crystal	system	functional	remark	result
OH-terminated α-cristobalite SiO2(101) bearing 4.9 single Si–OH groups per square nanometer	C atom (in C3H10HfNO2; bonded to 2 H, N and C) of the adsorbed product of the step O-Hf(NEtMe)2(OH)* + H2O → O-Hf(NEtMe)(OH)2* + HNEtMe (earlier: Hf(NEtMe)4 binds at O-H and loses NEtMe as HNEtMe, then H2O replaces the grafted group's NEtMe with OH, releasing HNEtMe), surface concentration Γ = 0.61 nm⁻²	r2SCAN ΔSCF on r2SCAN+rVV10 geometries	not checked against measurements; the product may have lower forms	C 1s chemical shift referenced to the carbon atom bonded to 2 H, N and C in the free tetrakis(ethylmethylamido)hafnium molecule 0.38 eV; initial-state part of the C 1s shift (relative to C bonded to 2 H, N and C in gaseous Hf(NEtMe)4) 0.71 eV; final-state (screening) part of the C 1s shift (relative to C bonded to 2 H, N and C in gaseous Hf(NEtMe)4) -0.33 eV
bare Ru(0001) surface	C atom (in C13H17HfO; bonded to H, 2 C and Hf, and to Ru of the surface; one of 2 alike) of reacted Hf(MeCp)2Me(OMe) (split into C13H17HfO (on Ru) and CH3 (on Ru)), surface concentration Γ = 0.63 nm⁻²	PBEsol ΔSCF on r2SCAN+rVV10 geometries	not checked against measurements; other products may be lower	core-level C 1s binding-energy shift (relative to C bonded to H, 2 C and Hf in gaseous Hf(MeCp)2Me(OMe), 1.41, 1.42 and 2.54 Å from its heavy neighbours, after adding the adsorbate-free surface's work function) 0.02 eV
hydroxylated monoclinic HfO2(-111), with 2.3 terminal OH and 2.3 bridging OH per nm²	C atom (bonded to O and Co, and to O of the surface) of intact adsorbed CoCp(CO)2, coverage 0.76 per nm²	PBEsol ΔSCF on r2SCAN+rVV10 geometries	not checked against measurements; a bond of the surface opens; less sure, as electrons probably drifted into a level that the hole pulls down	core-level C 1s binding-energy shift (relative to C bonded to O and Co in gaseous CoCp(CO)2) -0.50 eV
unpassivated silicon (100) in the p(2×2) tilted-dimer structure	C atom (bonded to H and C, and to Si of the surface; one of 2 alike) of intact adsorbed C2H2, surface concentration Γ = 0.85 nm⁻²	PBEsol ΔSCF on r2SCAN+rVV10 geometries	not checked against measurements; less sure, as electrons probably drifted into a level that the hole pulls down	C 1s BE shift (ref. C bound to H and C in C2H2 gas) -2.62 eV
amorphous Al2O3 with 7.2 F per nm²	C atom (bonded to 3 H and Si; one of 3 alike) of intact adsorbed SiMe3Cl, coverage 0.90 per nm²	HSE06 ΔSCF on r2SCAN+rVV10 geometries	not checked against measurements; one small patch, and a learned potential made the glass; the surface is metastable, as it has a lower form	C 1s core-electron binding energy shift (ΔCEBE) from the C site with 3 H and one Si as bonded neighbours in an isolated SiMe3Cl molecule 0.19 eV
bare Mo(110) surface	C atom (in C6H5S; bonded to 2 C and S, and to Mo of the surface) of reacted PhSH (split into C6H5S (on Mo) and H (on Mo)), surface concentration Γ = 0.89 nm⁻²	PBEsol ΔSCF on r2SCAN+rVV10 geometries	not checked against measurements; other products may be lower	core-level C 1s binding-energy shift (relative to C bonded to 2 C and S in gaseous PhSH, after adding the adsorbate-free surface's work function) -1.88 eV